Within r2SCAN on HSE06 geometries, a vacancy–B defect pair (V_Ga–B_Ga) in hexagonal GaN (charge 0, spin 3/2, about C1 symmetry, nucleus: Ga with 4 N at 1.92 to 2.00 Å, 2.0 Å from the atom with the most spin) is found to have a ⁶⁹Ga quadrupole coupling constant of 13.5 MHz and an atomic spin population (Voronoi partitioning) of -0.006 electrons.